First-principles data

HSE06 gives TlHF2 [P63/mmc] a conduction-band effective mass of 0.59 m_0.
HSE12s predicts that Mg3HgS3Se [Amm2] (on the lattice of Cd3HgS3Se) has a conduction-band effective mass of 0.21 m_0.